Calculated properties

- free-standing (001) slab of monoclinic (P21/c) HfO2 with 6 cation layers, 2×1 cell, bare, doped with 1 Ta for Hf and 1 N for O per 53 Å² cell, dopants in the outermost cation layer: one-shot HSE06 on r²SCAN+rVV10 orbitals and geometries (remark: not checked against measurements; the k-mesh can miss a band edge) ionisation potential of the dopant-side surface 7.52 eV, energy from the valence band maximum to the vacuum level at the far face 7.94 eV, dopant-side electron affinity 2.76 eV, electron affinity of the far surface 3.17 eV, calculated E_gap (counting any surface states) 4.8 eV
- free-standing (001) slab of monoclinic (P21/c) ZrO2 with 6 cation layers, 2×1 cell, bare, doped with 1 Ca for Zr and 1 O vacancy per 54 Å² cell, dopants in the outermost cation layer: r²SCAN+rVV10 (remark: not checked against measurements; the k-mesh can miss a band edge) ionisation potential of the dopant-side surface 6.51 eV, energy from the valence band maximum to the vacuum level at the far face 7.97 eV, dopant-side electron affinity 2.39 eV, electron affinity of the far surface 3.85 eV, calculated E_gap (counting any surface states) 4.1 eV
- free-standing (-111) slab of monoclinic (P21/c) Hf0.5Zr0.5O2 with 6 cation layers, Hf and Zr in alternate planes, bare, doped with 1 La for Hf and 1 F for O per 44 Å² cell, dopants in the middle layers: one-shot HSE06 on r²SCAN+rVV10 orbitals and geometries (remark: not checked against measurements; the k-mesh can miss a band edge) ionization energy (IE) on the side with the higher vacuum energy 7.59 eV, ionization potential (IP) at the face with the lower vacuum level 7.23 eV, electron affinity referenced to the higher of the slab's two vacuum levels 2.73 eV, electron affinity Eea of the termination with the lower vacuum energy 2.37 eV, calculated E_gap (counting any surface states) 4.8 eV
- polar o-phase (Pca21) HfO2 (100) film with 6 layers of metal ions and vacuum on both sides, polar axis c, 1×2 cell, bare, doped with 1 Ba for Hf and 1 O vacancy per 51 Å² cell, dopants in the outermost cation layer: r²SCAN+rVV10 (remark: not checked against measurements; the doped film is only metastable; the k-mesh can miss a band edge) ionisation potential of the dopant-side surface 5.72 eV, energy from the valence band maximum to the vacuum level at the far face 7.67 eV, dopant-side electron affinity 2.09 eV, electron affinity of the far surface 4.04 eV, calculated E_gap (counting any surface states) 3.6 eV
- unsupported (10-11) film of hexagonal (P-3m1) La2O3, 6 cation layers thick, indexed on a 3.9 × 3.9 × 6.1 Å cell, 2×1 cell, with 5 H2O taken up on each face per 55 Å² cell: r²SCAN+rVV10 (remark: not checked against measurements; sensitive to the arrangement of H; the k-mesh can miss a band edge) average ionization potential of the two surfaces 5.72 eV, mean of the top- and bottom-surface EAs 1.44 eV, calculated E_gap (counting any surface states) 4.3 eV
- a free-standing (201) film of 8 cation layers cut from antipolar orthorhombic (Pbca) Hf0.5Zr0.5O2, indexed on a 10.0 × 5.2 × 5.1 Å cell, Hf and Zr in alternate planes, with 6 H2O taken up on each face per 75 Å² cell: r²SCAN+rVV10 (remark: not checked against measurements; some molecules are loosely bound and turn easily; sensitive to the arrangement of H; the k-mesh can miss a band edge) ionization energy (IE) on the side with the higher vacuum energy 6.85 eV, ionization potential (IP) at the face with the lower vacuum level 6.63 eV, electron affinity referenced to the higher of the slab's two vacuum levels 2.40 eV, electron affinity Eea of the termination with the lower vacuum energy 2.17 eV, calculated E_gap (counting any surface states) 4.5 eV
- free-standing (001) slab of monoclinic (P21/c) ZrO2 with 6 cation layers, 2×1 cell, bare, doped with 1 Ta for Zr and 1 N for O per 54 Å² cell, dopants in the middle layers: one-shot HSE06 on r²SCAN+rVV10 orbitals and geometries (remark: not checked against measurements; the k-mesh can miss a band edge) ionization energy (IE) on the side with the higher vacuum energy 8.68 eV, ionization potential (IP) at the face with the lower vacuum level 8.51 eV, electron affinity referenced to the higher of the slab's two vacuum levels 3.56 eV, electron affinity Eea of the termination with the lower vacuum energy 3.39 eV, calculated E_gap (counting any surface states) 5.1 eV
- unsupported (0001) film of hexagonal (P-3m1) La2O3, 6 cation layers thick, indexed on a 3.9 × 3.9 × 6.1 Å cell, 2×2 cell, bare, doped with 1 Lu for La per 53 Å² cell, dopants in the middle layers: one-shot HSE06 on r²SCAN+rVV10 orbitals and geometries (remark: not checked against measurements; the k-mesh can miss a band edge; 4f levels left out) ionization energy (IE) on the side with the higher vacuum energy 6.47 eV, ionization potential (IP) at the face with the lower vacuum level 6.24 eV, electron affinity referenced to the higher of the slab's two vacuum levels 1.16 eV, electron affinity Eea of the termination with the lower vacuum energy 0.93 eV, calculated E_gap (counting any surface states) 5.3 eV
- free-standing (101) slab of tetragonal (P42/nmc) Hf0.5Zr0.5O2 with 6 cation layers, indexed on a 3.6 × 3.6 × 5.2 Å cell, Hf and Zr in alternate planes, with 2 H2O taken up on each face, doped with 2 Y for Hf and 1 O vacancy per 45 Å² cell, dopants in the outermost cation layer at the face with the higher vacuum level before doping: one-shot HSE06 on r²SCAN+rVV10 orbitals and geometries (remark: not checked against measurements; sensitive to the arrangement of H; the k-mesh can miss a band edge) ionization energy of the face with the higher pre-doping vacuum level 6.38 eV, vacuum level minus VBM at the face whose vacuum level was lower before doping 7.71 eV, χ at the face whose vacuum level was higher before doping 0.82 eV, EA of the face with the lower vacuum level before doping 2.15 eV, calculated E_gap (counting any surface states) 5.5 eV
- free-standing (001) slab of monoclinic (P21/c) Hf0.5Zr0.5O2 with 6 cation layers, Hf and Zr in alternate planes, 2×1 cell, bare, doped with 1 Be for Hf and 1 O vacancy per 53 Å² cell, dopants in the second cation layer at the face with the lower vacuum level before doping: r²SCAN+rVV10 (remark: not checked against measurements; the k-mesh can miss a band edge) ionization energy of the face with the higher pre-doping vacuum level 8.13 eV, vacuum level minus VBM at the face whose vacuum level was lower before doping 8.15 eV, χ at the face whose vacuum level was higher before doping 3.68 eV, EA of the face with the lower vacuum level before doping 3.70 eV, calculated E_gap (counting any surface states) 4.5 eV
- a free-standing (111) film of 2 cation layers cut from polar orthorhombic (Pca21) HfO2, polar axis c, with 4 × (O replaced by 2 F) on each face per 45 Å² cell: HSE06 on r²SCAN+rVV10 geometries (remark: this method missed its lab check; it may have no barrier to the lower form; only metastable; the k-mesh can miss a band edge) ionization energy from the bulk VBM at the positive polar surface 10.71 eV, ionization energy from the bulk VBM at the negative polar surface 11.15 eV
- a free-standing (101) film of 6 cation layers cut from tetragonal (P42/nmc) HfO2, indexed on a 3.6 × 3.6 × 5.2 Å cell, with 2 H2O taken up on each face, doped with 2 Al for Hf and 1 O vacancy per 45 Å² cell, dopants in the outermost cation layer at the face with the lower vacuum level before doping: r²SCAN+rVV10 (remark: not checked against measurements; includes the doped film's leaving its phase; sensitive to the arrangement of H; the k-mesh can miss a band edge) ionization energy of the face with the higher pre-doping vacuum level 6.92 eV, vacuum level minus VBM at the face whose vacuum level was lower before doping 4.95 eV, χ at the face whose vacuum level was higher before doping 3.47 eV, EA of the face with the lower vacuum level before doping 1.49 eV, calculated E_gap (counting any surface states) 3.5 eV
- freestanding anatase (I41/amd) TiO2 (101) slab with 6 cation layers, 2×1 cell, bare, doped with 1 Hf for Ti per 39 Å² cell, dopants in the middle layers: one-shot HSE06 on r²SCAN+rVV10 orbitals and geometries (remark: not checked against measurements; the k-mesh can miss a band edge) ionization energy (IE) on the side with the higher vacuum energy 8.42 eV, ionization potential (IP) at the face with the lower vacuum level 8.35 eV
- polar o-phase (Pca21) Hf0.5Zr0.5O2 (100) film with 6 layers of metal ions and vacuum on both sides, polar axis c, Hf and Zr in alternate planes, 1×2 cell, bare, doped with 2 In for Hf and 1 O vacancy per 51 Å² cell, dopants in the outermost cation layer at the face with the lower vacuum level before doping: r²SCAN+rVV10 (remark: not checked against measurements; the doped film is only metastable; the k-mesh can miss a band edge) ionization energy of the face with the higher pre-doping vacuum level 7.59 eV, vacuum level minus VBM at the face whose vacuum level was lower before doping 7.23 eV, χ at the face whose vacuum level was higher before doping 4.77 eV, EA of the face with the lower vacuum level before doping 4.41 eV, calculated E_gap (counting any surface states) 2.8 eV
- free-standing rutile (P42/mnm) GeO2(001) slab with 10 cation layers, 2×2 cell, with 4 HF taken up on each face per 78 Å² cell: r²SCAN+rVV10 (remark: the same calculation in HSE06 missed its lab check; sensitive to the arrangement of H; the k-mesh can miss a band edge) bulk-referenced ionization potential (average of the two surfaces) 7.69 eV
- a free-standing (100) film of 6 cation layers cut from antipolar orthorhombic (Pbca) ZrO2, indexed on a 10.1 × 5.3 × 5.1 Å cell, at -3% biaxial strain, bare: one-shot HSE06 on r²SCAN+rVV10 orbitals and geometries (remark: not checked against measurements; it may have no barrier to the lower form; only metastable; the k-mesh can miss a band edge) ionization energy (IE) on the side with the higher vacuum energy 8.43 eV, ionization potential (IP) at the face with the lower vacuum level 8.40 eV, electron affinity referenced to the higher of the slab's two vacuum levels 3.34 eV, electron affinity Eea of the termination with the lower vacuum energy 3.30 eV
- a free-standing (111) film of 6 cation layers cut from polar orthorhombic (Pca21) HfO2, polar axis c, with 1 × (OH⁻ added on the positive face and H⁺ added on the negative face), doped with 1 Si for Hf per 45 Å² cell, dopants in the outermost cation layer at the polarization's positive face: one-shot HSE06 on r²SCAN+rVV10 orbitals and geometries (remark: not checked against measurements; sensitive to the arrangement of H; the k-mesh can miss a band edge) ionisation energy of the positively polarised face 7.33 eV, ionisation energy at the polarisation's negative face 7.05 eV, electron affinity χ of the positively poled surface 1.48 eV, electron affinity χ of the negatively poled surface 1.21 eV, calculated E_gap (counting any surface states) 5.8 eV
- (001) slab in vacuum with 4 cation layers cleaved from bulk θ-Al2O3 (space group C2/m), indexed on a 11.8 × 2.9 × 5.6 Å cell, bare: HSE06 on r²SCAN+rVV10 geometries (remark: this method missed its lab check; it may have no barrier to the lower form; only metastable; the k-mesh can miss a band edge) ionization energy (IE) from the bulk VBM to the higher of the two faces' vacuum levels 10.72 eV, bulk-referenced ionization potential on the side with the lower vacuum level 8.29 eV
- unsupported (001) thin film of β-phase (C2/m) Ga2O3 with a thickness of 6 cation layers, indexed on a 12.2 × 3.0 × 5.8 Å cell, 2×1 cell, with 2 × (O replaced by NH) on each face per 37 Å² cell: one-shot HSE06 on r²SCAN+rVV10 orbitals and geometries (remark: not checked against measurements; sensitive to the arrangement of H; the k-mesh can miss a band edge) average ionization potential of the two surfaces 7.42 eV, calculated E_gap (counting any surface states) 3.7 eV